DFT results

Task: estimate the HSE06 on r²SCAN geometries result for an In atom (bonded to 5 O; 3.63 Å from the defect) at an O vacancy holding one H (charge +1; as H on metal; the missing O was bonded to 2 In and 1 Ga; nearest metals Ga at 1.9 Å, In at 2.1 Å, In at 2.2 Å, In at 3.4 Å and In at 3.6 Å) in amorphous In-Ga-O with In:Ga = 2:1 (remark: such values missed their lab check, which had only other elements; a learned potential made the glass).
Answer: quadrupole coupling C_Q of ¹¹⁵In 324 MHz